First-principles data

PbSnSi$_{2}$Ge$_{4}$ (space group I$\bar{4}$, no. 82), +1% (001) biaxial strain by GFN1-xTB (tight binding) => E(ε) − E(0) 1.465 meV per atom, mean biaxial stress (tension positive) 0.867 GPa
Na2TaNbO6 (space group Amm2), +1.6% uniaxial strain along [010] by DFT (PBE) => E(ε) − E(0) 1.902 meV per atom, uniaxial stress (tension positive) 3.054 GPa
Mg4SSeTe2 (space group No. 111), under biaxial strain of -0.5% in the (001) plane by DFT (LDA) => E(ε) − E(0) 0.179 meV per atom, mean biaxial stress (tension positive) -0.195 GPa
AgNi$_{4}$Pt$_{2}$Fe$_{5}$ (space group Pmm2, no. 25), +2.25% [010]/[001] shear strain by MACE-MPA-0 (machine-learned potential) => E(ε) − E(0) 2.255 meV per atom, tangential stress 2.499 GPa